- Lu₁₂AuTa₃O₂₈ (P2), element: H: r2SCANh mean binding energy of hydrogen atoms in the host's interstices 0.78 eV, ΔV/V0 on H insertion 2.3 %, number of H atoms inserted per formula unit 2, calculated energy gap Eg of the hydrogen-filled host 3.48 eV